DFT results

Crystal, Symmetry, Functional, Result
Sc2Co3Ga, P63/mmc, r2SCAN, bulk modulus 122 GPa
TaTe2, R3m, r2SCAN+D4, net magnetic moment 0.0 μB per atom